First-principles data

* yttrium gallium aluminum nitride (YGaAl2N4) (P3m1), fixed InGaAl2N4 cell: revPBE hole eff. mass (directional harmonic avg.) 0.814 m0
* La1 Nb1 O8 Si2 (I-4m2), ε_biax = +1.6% in the (100) plane: GGA-PBE hole eff. mass (directional harmonic avg.) 1.161 m0
* Ag2 Cu2 O1 S1 (Cmm2): GGA-PBE hole eff. mass (directional harmonic avg.) 0.389 m0
* ordered PbZr0.5Hf0.5O3 (I4mm): PW91 hole eff. mass (directional harmonic avg.) 0.614 m0
* Ca1 H1 Mg1 N1 (I-4m2): mBJ hole eff. mass (directional harmonic avg.) 1.076 m0
* cadmium tin oxide (CdSnO2) (P4mm), fixed MgSnO2 cell: rev-vdW-DF2 hole eff. mass (directional harmonic avg.) 1.374 m0
* ordered In0.5Ga0.25Al0.25P (I-4): AM05 hole eff. mass (directional harmonic avg.) 0.224 m0
* ordered Ge0.5Si0.5S2 (I-4): LDA hole eff. mass (directional harmonic avg.) 1.085 m0
* barium strontium titanium oxide (Ba2SrTi3O9) (Pm), ε_biax = +1.6% in the (001) plane: GGA-PBE (remark: doubtful) hole eff. mass (directional harmonic avg.) 1.259 m0
* scandium aluminum oxide (ScAl3O6) (R3): TPSS (remark: doubtful) hole eff. mass (directional harmonic avg.) 1.017 m0
* ordered MgS0.875Se0.125 (P3m1), +1% strain along [0001], no Poisson relaxation: GGA-PBE hole eff. mass (directional harmonic avg.) 0.674 m0
* alpha-PbF2 (Pnma), +1% biaxial strain in the (010) plane, other dimensions held: GGA-PBEsol (remark: doubtful) hole eff. mass (directional harmonic avg.) 1.693 m0
* PbZrO2Se (P4/mmm), at 2.5 GPa: GGA-PBEsol hole eff. mass (directional harmonic avg.) 0.165 m0
* ScIn2GaO6 (R3): vdW-DF-cx (remark: doubtful) hole eff. mass (directional harmonic avg.) 1.886 m0
* ordered Ga0.5Al0.5P0.5Sb0.5 (Cm), fixed GaAlAsSb cell: GGA-PBE (remark: doubtful: the gap is so narrow that the bands may be inverted) hole eff. mass (directional harmonic avg.) 0.241 m0
* niobium oxide (Nb2O5) (Cm): WC hole eff. mass (directional harmonic avg.) 2.057 m0
* K3TaNb2O9 (Cm), +2% biaxial strain in the (100) plane: GGA-PBE hole eff. mass (directional harmonic avg.) 1.695 m0
* Cd2 Mg1 S1 Te2 (Imm2): LDA hole eff. mass (directional harmonic avg.) 0.248 m0, G_VRH 13.57 GPa, VRH Young's modulus 37.56 GPa, ν_VRH 0.383, aggregate compressional wave velocity V_P 3.737 km/s
* ordered Mg0.5Cd0.25Zn0.25O (P4/mmm): AM05 (remark: doubtful: the gap is so narrow that the bands may be inverted) hole eff. mass (directional harmonic avg.) 0.657 m0
* ordered Cd0.5Mg0.5CS3 (R-3), (0001) in-plane biaxial strain of +1%, no out-of-plane cell relaxation: revTPSS hole eff. mass (directional harmonic avg.) 1.102 m0
* ordered PbZr0.5Ti0.5O3 (R3m), -3% strain along [0001], no Poisson relaxation: GGA-PBEsol hole eff. mass (directional harmonic avg.) 0.537 m0, E_strain 8.637 meV atom⁻¹, axial stress under uniaxial loading (tensile positive) -6.702 GPa
* ordered MoSe1.25Te0.75 (Pm): LDA hole eff. mass (directional harmonic avg.) 1.341 m0
* ordered Mg0.25Cd0.5Zn0.25Te (Pm): GGA-PBEsol hole eff. mass (directional harmonic avg.) 0.211 m0, G_VRH 15.18 GPa, VRH Young's modulus 40.62 GPa, ν_VRH 0.338, aggregate compressional wave velocity V_P 3.426 km/s
* ordered Sn0.5Si0.5O2 (Cc), uniaxially strained by +2.4% along [010]: r²SCAN (remark: doubtful) hole eff. mass (directional harmonic avg.) 3.791 m0